1. amorphous In-Ga oxide (In:Ga = 2:1), O atom (bonded to 3 In at 2.00 to 2.19 Å), defect-free, quenched sample 8: HSE06 on r2SCAN geometries (remark: such values missed their lab check; a learned potential made the glass) C_Q (e²qQ/h) of ¹⁷O 4.96 MHz
2. amorphous ternary oxide containing indium and zinc in a mole ratio of 5 to 1, O atom (bonded to 3 In and 1 Zn at 2.07 to 2.23 Å), quenched sample no. 4, free of defects: r²SCAN (remark: such values missed their lab check; a learned potential made the glass) C_Q (e²qQ/h) of ¹⁷O 1.19 MHz, asymmetry parameter η of the electric field gradient tensor 0.50